Simulation summary

[RPBE//r2SCAN+rVV10] α-quartz SiO2(10-10) with a vicinal silanol density of 7.6 nm⁻², etch step (*O)2SiF2 + HF(g) + NH3(g) → (*O)SiF3 + *OH + NH3(g) (HF breaking the Si-O back bond, with NH3 as the proton's relay; once the site has reacted with 1 HF), simulation box with 1.31 nm² in-plane area (remark: r2SCAN+rVV10 missed its lab check on barriers; a lower path may exist; a proton is already shared or passed in the adsorbed state): activation barrier (from the adsorbed state) = 1.14 eV
[r2SCAN+rVV10] 5-fold site on the ScF3(100) surface, ligand transfer F* + HI → I* + HF, which hands I to a top Sc atom (originally bonded to 5 F), periodic surface cell, 1.62 nm² in area (remark: this method missed its lab check on barriers; a barrierless path may exist; a higher saddle may lie on the way; the saddle covers only a later part of the step; the saddle may be that of another motion): activation barrier (from the start of the path) = 0.66 eV, transition-state energy (relative to the separated reactants) = -0.24 eV
[r2SCAN+rVV10] GaF3(01-12) (6-fold coordinated site), ligand transfer F* + TiCl4 → Cl* + TiFCl3, which hands Cl to a top Ga atom (originally bonded to 6 F), periodic surface cell, 2.01 nm² in area (remark: this method missed its lab check on barriers; a higher saddle may lie on the way; the saddle covers only part of the step; the saddle may be that of another motion): activation barrier (from the adsorbed state) = 0.92 eV, transition-state energy (relative to the separated reactants) = -0.76 eV, reverse barrier (from the adsorbed products) = 0.15 eV
[r2SCAN+rVV10] otherwise H-saturated Ge(111), reaction I* + H* → HI(g) (recombinative desorption) at two neighbouring top atoms (Ge-I and Ge-H), slab model with a 1.25 nm² lateral cell (remark: this method missed its lab check on barriers; no saddle was found): activation barrier = 2.73 eV
[HSE06-D3(BJ)//r2SCAN+rVV10] otherwise clean Si(111)-(2×2) with adatoms, reaction F* + H* → HF(g) (recombinative desorption) at an adatom and the nearest rest atom (Si-F and Ge-H), slab model with a 1.54 nm² lateral cell (remark: r2SCAN+rVV10 missed its lab check on barriers): activation barrier = 2.60 eV, reverse barrier (from the adsorbed products) = 0.47 eV
[HSE06-D3(BJ)//r2SCAN+rVV10] (2×2) reconstruction of clean InAs(111)B, reaction GaCl3(g) → GaCl2* + Cl* (dissociative adsorption) at two atoms of one trimer (bare As and bare As), slab model with a 1.92 nm² lateral cell (remark: r2SCAN+rVV10 missed its lab check on barriers): activation barrier (from the adsorbed state) = 1.50 eV, transition-state energy (relative to the separated reactants) = 0.23 eV, reverse barrier = 0.95 eV
[RPBE//r2SCAN+rVV10] sphalerite-type ZnS(110), clean surface, etch step *SH + *SH → *S + H2S(g) (H2S forming from SH and a neighbouring SH; once the site has reacted with 2 HBr), periodic surface cell, 1.22 nm² in area (remark: not checked against measurements; the initial surface may have a lower form): activation barrier = 0.97 eV, reverse barrier (from the adsorbed products) = 0.93 eV
[r2SCAN+rVV10] clean InN(0001)-2×2 with In adatoms, reaction SiH2Cl2(g) → SiH2Cl* + Cl* (dissociative adsorption; SiH2Cl goes to the In adatom and Cl to the In rest atom) at an adatom and the nearest rest atom (bare In and bare In), 1.30 nm² cell (remark: this method missed its lab check on barriers; a lower path may exist; the path was followed in a higher electronic state): activation barrier (from the adsorbed state) = 0.56 eV, transition-state energy (relative to the separated reactants) = -0.04 eV, overall barrier (largest rise from any state to a later one) = 0.56 eV
[HSE06-D3(BJ)//r2SCAN+rVV10 with a ωB97M-V cluster correction] β-Si3N4(0001) with 6.0 Si-H and 6.0 NH per nm², etch step (*N)2(*NH)SiH + HF(g) → (*N)2SiHF···*NH2 (HF adding across the Si-N back bond (to *NH)), 1.50 nm² cell (remark: r2SCAN+rVV10 missed its lab check on barriers): activation barrier (from the adsorbed state) = 1.16 eV, transition-state energy (relative to the separated reactants) = 0.70 eV, reverse barrier = 0.65 eV
[HSE06-D3(BJ)//r2SCAN+rVV10] otherwise pristine AlN(10-10) surface, reaction SiH3* → SiH2* + H* (decomposition of an adsorbed fragment; the group's H moves to a surface Al atom that is three or more bonds from its site, and its Si atom bonds to a surface N atom that is two bonds from its site) at two bonded surface atoms (Al-H and N-SiH3), simulation box cross-sectional area: 1.23 nm2 (remark: r2SCAN+rVV10 missed its lab check on barriers): activation barrier = 1.28 eV, reverse barrier = 0.35 eV
[rev-vdW-DF2 on r2SCAN+rVV10 geometries] amorphous La2Si2O7, reaction Si-O + NH3 → Si-NH2 + H-O of one molecule with one Si-O bond, at one 1.63 Å bond picked for a low transition state, with the attacked Si bonded to 4 O, and the leaving O to 1 Si and 2 La at angles of 100° and 130° to the bond (remark: barely checked against measurements; a learned potential made the glass; other bonds change too; probably about 0.2 eV too low, to judge by coupled cluster on molecules; the search is unsure in glasses with a metal; the highest of 3 saddles; includes the molecule's move from another atom, where it may react more easily): activation barrier (from the molecule's lowest state beside the bond) = 0.89 eV
[rev-vdW-DF2//r2SCAN+rVV10] bare anatase TiO2(001), etch step *TiCl + HCl(g) → *TiCl-Cl + H (on 1 O) (HCl splitting its H-Cl bond; once the site has reacted with 1 HCl), periodic surface cell, 1.28 nm² in area (remark: not checked against measurements; a barrierless path may exist; a higher saddle may lie on the way; the saddle covers only a later part of the step; the surface is metastable, as it has a lower form): activation barrier (from the adsorbed state) = 0.37 eV, transition-state energy (relative to the separated reactants) = 0.09 eV, overall barrier (largest rise from any state to a later one) = 0.37 eV